DFT results

formula	case	method	remark	work function change upon coating [eV]
bare (111)-oriented copper surface	ordered monolayer of the thiol C4H10S (R-SH → RS* + ½ H2, R = butyl), coverage 5.21 molecules nm⁻², 2 per surface cell	BEEF-vdW on rev-vdW-DF2 geometries	this kind of calculation missed its lab check; without the metal adatoms that real thiolates bind; such changes were mostly too negative	-1.28